DFT results

Within hybrid DFT (HSE06), h-Al2Ti ((100)-plane biaxial strain: +0.75%) is found to have a calculated VBM–CBM gap of 0.00 eV. barium iron hydride (Ba2FeH6) (space group Fm-3m) was studied in DFT (PBEsol), where its orientationally averaged effective hole mass (harmonic average) equals 6.380 m0, its GH equals 21.71 GPa, its Young's modulus E in the Hill approximation equals 56.45 GPa, its elastic stiffness c11 equals 87.75 GPa and its elastic stiffness c12 equals 26.58 GPa. GeHf3O (space group Cmcm) (-2.4% strain applied along the [100] axis) was studied in DFT (PBEsol), where its energy difference ΔE with respect to the unstrained lattice equals 4.463 meV atom⁻¹ and its longitudinal stress in uniaxial tension (+) or compression (−) equals -3.384 GPa. La2Si2O7 (lanthanum disilicate) (space group P2_1) was studied in DFT (PBEsol), where its compression modulus equals 130 GPa. Within DFT (r2SCAN), bismuth manganese aluminum oxide (Bi2MnAlO6) (space group P4/mmm) is found to have an E_form of -1.87 eV atom⁻¹. Mg2Cd3S3Se2 (space group Imm2) was studied in DFT (r2SCAN), where its electron effective mass equals 0.19 m0. Within r²SCAN+rVV10, CS2 (carbon disulfide) (space group R-3c) is found to have a volume of 25.7 Å³ per atom. Within DFT (r2SCAN), indium platinum silicide (InPtSi) (space group Pnma) is found to have an electronic density of states near the Fermi level (within about 0.4 eV) of 0.287 states/eV per atom. Rb2Pb2AsP (space group R3m) (on the lattice of Cs2Pb2AsP) was studied in DFT (PBEsol), where its orientationally averaged effective hole mass (harmonic average) equals 0.447 m0. B2 AlPd ((001)-plane biaxial strain: +0.8%) was studied in hybrid DFT (HSE06), where its electronic density of states near the Fermi level (within about 0.2 eV) equals 0.259 states/eV per atom and its average Fermi velocity equals 12.73 10⁵ m/s. gold indium antimonide (Au2In2Sb) (space group P-3m1) ((0001)-plane biaxial strain: -2%) was studied in DFT (PBEsol), where its ⟨σ∥⟩ (tension positive) equals -0.690 GPa. strontium gallium arsenide (SrGa2As2) (space group P6_3/mmc) was studied in DFT (r2SCAN), where its GH equals 40.33 GPa, its Young's modulus E in the Hill approximation equals 98.17 GPa, its elastic stiffness c11 equals 109.9 GPa, its elastic stiffness c12 equals 34.32 GPa, its elastic stiffness c13 equals 29.85 GPa and its elastic stiffness c33 equals 112.8 GPa.